Simulation summary

heavily carbon-doped GaP (F-43m, 1.5×10²¹ dopant atoms/cm³ on 6.25% of the gallium sites), periodic array of neutral dopants, at the undoped r2SCAN lattice, no spin-orbit coupling; HSE06 on r²SCAN geometries (remark: not checked against measurements); calculated undoped band-gap energy Eg0 2.263 eV
bismuth-doped diamond (Fd-3m, 0.781% of C sites substituted, 1.4×10²¹ cm⁻³), periodic array of neutral dopants, at the undoped r2SCAN lattice, no spin-orbit coupling; DFT-r2SCAN (remark: not checked against measurements); calculated undoped band-gap energy Eg0 4.330 eV
BP (F-43m) with Sn on 3.12% of the B sites (1.3×10²¹ cm⁻³), periodic array of neutral dopants, at the undoped r2SCAN lattice, no spin-orbit coupling; DFT-r2SCAN (remark: not checked against measurements); calculated undoped band-gap energy Eg0 1.411 eV
ZnO (P63mc) with P on 2.78% of the Zn sites (1.2×10²¹ cm⁻³), periodic array of neutral dopants, at the undoped r2SCAN lattice, site symmetry m, no spin-orbit coupling; HSE06 on r²SCAN geometries (remark: not checked against measurements); calculated undoped band-gap energy Eg0 2.514 eV